Within MS2, hexagonal lead telluride PbTe (P6₃/mmc) (+1.6% axial strain in the [11-20] direction) is found to have an E_strain of 0.894 meV/atom and a stress along the uniaxial loading direction (positive for tension) of 0.524 GPa.
tetragonal ordered Mg₀.₂Zn₀.₈O (I4/mmm) ((100) in-plane biaxial strain of +1.5%) was studied in PET-OMAD-S (machine-learned potential), where its E_strain equals 4.202 meV/atom and its avg. in-plane stress (+ = tension) equals 4.569 GPa.
tetragonal rubidium sodium indium fluoride Rb₂NaInF₆ (I4/m) ((110) in-plane biaxial strain of +3.6%) was studied in PET-MAD-S 1.6 (machine-learned potential) (remark: doubtful), where its E_strain equals 10.49 meV/atom and its avg. in-plane stress (+ = tension) equals 2.567 GPa.
wurtzite MgTe (strained +4.5% in shear between [11-20] and [1-100]) was studied in r²SCAN+D3(BJ)-ATM, where its E_strain equals 2.663 meV/atom and its shear stress equals 0.569 GPa.
CrMn2Ni (Fm-3m) (+3.6% biaxial strain in the (001) plane) was studied in PET-OMat-S (machine-learned potential), where its E_strain equals 14.61 meV/atom and its avg. in-plane stress (+ = tension) equals 6.075 GPa.
Within GFN1-xTB (tight binding), tetragonal Si₂CGe (P-4m2) (-1% axial strain in the [100] direction) is found to have an E_strain of 1.093 meV/atom and a stress along the uniaxial loading direction (positive for tension) of -2.059 GPa.
Within PET-OMat-S (machine-learned potential), monoclinic calcium indium gallium telluride Ca₂In₃GaTe₈ (Pm) ((010) in-plane biaxial strain of +1.2%) is found to have an E_strain of 1.662 meV/atom and an avg. in-plane stress (+ = tension) of 0.622 GPa.
rhombohedral Hg₆ZnS₂Se₅ (R3m) (strained +3.38% in shear between [0001] and [1-100]) was studied in Stillinger-Weber (force field), where its E_strain equals 1.713 meV/atom and its shear stress equals 0.613 GPa.
Within WC, rock salt BaTe (Fm-3m) ((001) in-plane biaxial strain of +1.5%) is found to have an E_strain of 4.435 meV/atom and an avg. in-plane stress (+ = tension) of 1.099 GPa.
Within PBEsol, tetragonal GaAl₄N₂P₃ (I-4m2) ((001) in-plane biaxial strain of +1.6%) is found to have an E_strain of 3.625 meV/atom and an avg. in-plane stress (+ = tension) of 2.330 GPa.
Within PBEsol, tetragonal RuIn₃ intermetallic (P4₂/mnm) (+2.4% strain along the [110] axis, no transverse cell relaxation) is found to have an E_strain of 6.689 meV/atom and a stress along the uniaxial loading direction (positive for tension) of 3.933 GPa.
trigonal ordered AlAs₀.₅Sb₀.₅ (P3m1) ((0001) in-plane biaxial strain of +0.5%) was studied in TM, where its E_strain equals 0.549 meV/atom and its avg. in-plane stress (+ = tension) equals 0.685 GPa.